Task: estimate the GGA-PBEsol result for a neutral Rh-on-Mg antisite (Rh_Mg) in Rh₂MgSi [P4/mmm] (32-atom supercell, elemental reference states).
Answer: formation energy 1.02 eV

Q: What does mTASK give for a freestanding sheet of AsS₂ [C2] (2L) (remark: doubtful: the cells may differ in a second way, such as a distortion that only some of them made, so their differences needn't come from the stated change)?
A: The electron affinity (EA) is 2.67 eV.

Q: What does GGA-PBEsol give for Ga₂NiCo₂IrMn₂ [P4̄m2]?
A: The electronic density of states near the Fermi level (within about 0.4 eV) is 0.545 states/eV per atom, the spin polarisation in the vicinity of the Fermi level is 29.97 % and the largest atomic spin magnetic moment is 3.008 μ_B.

Task: estimate the LDA result for Al₂IrV(110) surface [Fm3̄m] (slab thickness = 6.4 Å).
Answer: workfunction 4.81 eV

Task: estimate the LDA result for GaPdLa [P6̄2m].
Answer: electronic density of states near the Fermi level (within about 0.4 eV) 0.629 states/eV per atom

Q: What does GGA-PBEsol give for a (112̄0) thin film of Y₃C₂ (thickness: approx. 7 Å)?
A: The electronic density of states near the Fermi level (within about 0.2 eV) is 0.409 states/eV per atom.

Q: What does GGA-PBEsol give for Co4PtNi3 [R3m]?
A: The electronic density of states near the Fermi level (within about 0.4 eV) is 1.185 states/eV per atom, the spin polarisation in the vicinity of the Fermi level is -65.24 % and the largest atomic spin magnetic moment is 1.769 μ_B.

Q: What does OFR2 give for a neutral Sn-on-Au antisite (Sn_Au) in SnAuSb [P3m1] (27-atom supercell, elemental reference states) (remark: doubtful: it includes the strain energy of another functional's geometry)?
A: The formation energy is 0.40 eV.